Calculated properties

Formula & Symmetry & Case & Theory & Remark & Result \\
\hline
triclinic C₄H₁₄F₂N₂O₁₀P₂U₂ & P1̄, #2 & (100) slab, top layer O, then a half layer of F and H, from the bulk band edges & HSE06 & - & ionization potential 8.52 eV \\
cubic Y₂O₃ & Ia3̄, #206 & hydrogen interstitial defect next to a hydrogen interstitial defect & HSE06 & - & metastable E(2+/+) - E_VBM 4.90 eV; metastable E_CBM - E(2+/+) 0.75 eV; metastable E(+/0) - E_VBM 1.42 eV; metastable E_CBM - E(+/0) 4.24 eV; metastable E(0/-) - E_VBM 5.60 eV; metastable E_CBM - E(0/-) 0.05 eV \\
orthorhombic LaPdAl₄ & Cmcm, #63 & (010) slab, top layer 2 Al, then Al & r²SCAN & - & work function φ 4.18 eV \\
hexagonal Sc₃PdPt₂In₃ & P6̄2m, #189 & (112̄0) slab, top layer 2 In, then PdPt₂ & r²SCAN & - & work function φ 4.08 eV \\
NaCl-type MnN & - & Mo as a dilute alloying solute & r²SCAN & it replaces Mn; with a chemical potential of -0.57 eV for the replaced atom & solution energy referenced to the solute's elemental chemical potential 0.48 eV \\
monoclinic NaY(PO₄)F & C2/m, #12 & antisite sodium on the yttrium sublattice & r2SCAN with HSE06 band edges & further charges may be stable & emission FWHM at 300 K for electron capture in charge state -1 0.88 eV \\
chalcopyrite CuGaSe₂ & I4̄2d, #122 & gallium self-interstitial & r2SCAN with HSE06 band edges & - & emission FWHM at 300 K for electron capture in charge state +2 0.21 eV \\
Al2GeSe & I-42d & interstitial Se & r2SCAN with HSE06 band edges & further charges may be stable & zero-phonon energy for hole capture at a centre of charge -2 1.46 eV; E_rel (h⁺ capture at q = -2) 0.37 eV; PL peak position for radiative hole capture by the -2 charge state 1.09 eV; PL band width W(300 K) for hole capture by the -2 state 0.34 eV \\